Computed values

The (101) surface of AgCoTi4 [P4/mmm] (11.3-Å-thick slab) was studied in MACE-MPA-0 (machine-learned potential), where its γ_surf equals 1.93 J m⁻².
The (100) surface of AgCuSr [I-4m2] (8.5-Å-thick slab) was studied in DFT-HSE06 (remark: doubtful: it includes the strain energy of another functional's geometry), where its γ_surf equals 0.70 J m⁻².
Within r2SCAN+rVV10, the (100) surface of AlCo2Zr2 [P4/mbm] (13.7-Å-thick slab) is found to have a γ_surf of 2.39 J m⁻².
The (101) surface of CrNi5 [P4/mmm] (9.5-Å-thick slab) was studied in DFT-PBEsol (remark: doubtful: the cells may be in different spin or electronic states, so their differences needn't come from the stated change), where its γ_surf equals 2.85 J m⁻².
The (110) surface of AlLiMoOs [F-43m] (10.6-Å-thick slab) was studied in DFT-PBEsol, where its γ_surf equals 2.52 J m⁻².
The (10-10) surface of Cu3Pd [P63/mmc] (9.0-Å-thick slab) was studied in BEEF-vdW (remark: doubtful: it includes the strain energy of another functional's geometry), where its γ_surf equals 1.34 J m⁻².
The (100) surface of PdRh2 [I4/mmm] (8.1-Å-thick slab) was studied in DFT-PBEsol, where its γ_surf equals 2.52 J m⁻².
Within HISS, the (010) surface of NiSe4V2 [C2/m] (8.3-Å-thick slab) (remark: doubtful: it includes the strain energy of another functional's geometry) is found to have a γ_surf of 0.55 J m⁻².
The (10-10) surface of Ba2Cu6P3 [P-62m] (6.7 Å film) was studied in DFT-PBEsol, where its γ_surf equals 0.63 J m⁻².
The (100) surface of Ba3PdSr2 [Immm] (8.7-Å-thick slab) was studied in PET-OMat-S (machine-learned potential), where its γ_surf equals 0.32 J m⁻².
The (100) surface of PdRb2SSe [Imm2] (7.4-Å-thick slab) was studied in DFT-PBEsol, where its γ_surf equals 0.68 J m⁻².
The (101) surface of ZrTa5Nb4 [P4/mmm] (9.7 Å film) was studied in DFT (LDA) (remark: doubtful: it includes the strain energy of another functional's geometry), where its γ_surf equals 2.77 J m⁻².
Within DFT-r2SCAN, the (100) surface of KNi2P2Sb2 [Immm] (9.4-Å-thick slab) is found to have a γ_surf of 0.85 J m⁻².
The (010) surface of Al2As4Ba2Mg [C2/m] (8.1-Å-thick slab) was studied in DFT-HSE06 (remark: doubtful: it includes the strain energy of another functional's geometry), where its γ_surf equals 0.82 J m⁻².
Within EAM (force field), the (11-20) surface of AuNiPd2 [R-3m] (4.1-Å-thick slab) is found to have a γ_surf of 1.61 J m⁻².
The (11-20) surface of InGaO2 [R-3m] (7.5 Å film) was studied in DFT (LDA) (remark: doubtful: it includes the strain energy of another functional's geometry), where its γ_surf equals 1.45 J m⁻².
Within r2SCAN+D3(BJ)-ATM, the (110) surface of ScNbRuRh [F-43m] (8.9 Å film) is found to have a γ_surf of 2.02 J m⁻².
The (11-20) surface of AsHgSb [R3m] (7.8-Å-thick slab) was studied in DFT-HSE06 (remark: doubtful: it includes the strain energy of another functional's geometry), where its γ_surf equals -0.01 J m⁻².
Within r2SCAN+rVV10, the (001) surface of Co6NbTi5 [Immm] (11.7-Å-thick slab) (remark: doubtful: it includes the strain energy of another functional's geometry) is found to have a γ_surf of 2.72 J m⁻².
The (010) surface of CdHgMgTe3 [Cm] (9.2-Å-thick slab) was studied in DFT (LDA) (remark: doubtful: it includes the strain energy of another functional's geometry), where its γ_surf equals 0.38 J m⁻².
The (10-10) surface of Al3Ge2Mg3Pt [P-62m] (5.8-Å-thick slab) was studied in r2SCAN+SOC, where its γ_surf equals 1.06 J m⁻².
Within DFT-HSE06, the (10-10) surface of Cu3Sn [P63/mmc] (14.3-Å-thick slab) (remark: doubtful: it includes the strain energy of another functional's geometry) is found to have a γ_surf of 0.97 J m⁻².
Within PET-OMat-S (machine-learned potential), the (001) surface of BaAg2GeS4 [I222] (11.9 Å film) is found to have a γ_surf of 0.24 J m⁻².
Within DFT-HSE06, the (110) surface of GeInLa3 [Fmmm] (11.6-Å-thick slab) (remark: doubtful: it includes the strain energy of another functional's geometry) is found to have a γ_surf of 1.05 J m⁻².